First-principles data

crystal  symmetry  theory  result
YbRu<sub>2</sub>Si<sub>2</sub>  I4/mmm  DFT-r2SCAN  crystallographic density D<sub>x</sub> 8.66 g cm⁻³; ΔE vs. competing phases -129 meV atom⁻¹; cohesive energy (E<sub>coh</sub>) 5.66 eV atom⁻¹; density of states at the Fermi energy 1.16 per eV per atom
AgNbSiO<sub>5</sub>  Cc  DFT-r2SCAN  crystallographic density D<sub>x</sub> 5.05 g cm⁻³; ΔE vs. competing phases 22 meV atom⁻¹; cohesive energy (E<sub>coh</sub>) 5.94 eV atom⁻¹
KInSiTe<sub>4</sub>  I-4  DFT-r2SCAN  crystallographic density D<sub>x</sub> 4.34 g cm⁻³; ΔE vs. competing phases 17 meV atom⁻¹; cohesive energy (E<sub>coh</sub>) 2.97 eV atom⁻¹
CsPd<sub>5</sub>BiS<sub>2</sub>  P4/mmm  r2SCAN+rVV10  crystallographic density D<sub>x</sub> 8.55 g cm⁻³; ΔE vs. competing phases 42 meV atom⁻¹; cohesive energy (E<sub>coh</sub>) 4.05 eV atom⁻¹; density of states at the Fermi energy 0.38 per eV per atom